DFT results

r2SCAN on r2SCAN+rVV10 geometries gives a surface Cu atom (bonded to 2 O; 0.7 Å below the adsorbate-free surface's top heavy atom) beside reacted SiHMe3 (split into C3H9Si (on O) and OH (with O from the slab, with no bond to the surface)) on Cu2O(111) (clean surface) (coverage 0.81 per nm²) (remark: another termination may be more stable; the surface is metastable, as it has a lower form; includes a rearrangement of the slab; other products may be lower) a Bader effective charge of copper in the ground state of 0.57 e and a final-state Bader charge of Cu, including the core-hole charge of 1.13 e.